Computed values

## CrVF8 (P21/c)
r2SCAN+U+rVV10 results
formation energy from the elements: -2.9 eV/atom

## NiVTeS3 (P-1)
r2SCAN+rVV10 results
formation energy from the elements: -0.7 eV/atom

## FeO6Sc3 (P1, triclinic)
r2SCAN+U results
formation energy from the elements: -3.4 eV/atom

## As2HgSn (I-42d, tetragonal)
r²SCAN results
formation energy from the elements: 0.0 eV/atom

## AgBr3Hg (Cm, monoclinic)
r2SCAN+rVV10 results
formation energy from the elements: -0.5 eV/atom

## GeMnN5Si2 (P2_1/c, monoclinic)
r²SCAN results
formation energy from the elements: -0.8 eV/atom

## MnF3 (C2/c)
HSE06+D3 results
formation energy from the elements: -2.7 eV/atom
experiment: formation enthalpy -1071 kJ/mol, or -2.775 eV/atom (298.15 K)

## Fe3I4S (P1, triclinic)
r2SCAN+U+rVV10 results
formation energy from the elements: -0.4 eV/atom

## ordered Cs2Te0.5S0.5 (I-4m2, tetragonal)
r2SCAN+rVV10 results
formation energy from the elements: -1.1 eV/atom

## ZrV2O5 (Cc)
r2SCAN+U results
formation energy from the elements: -2.9 eV/atom

## SrS3O9 (C2)
HSE results
formation energy from the elements: -1.7 eV/atom

## MgSe4V2 (C2/m, monoclinic)
HSE06+D3 results
formation energy from the elements: -1.2 eV/atom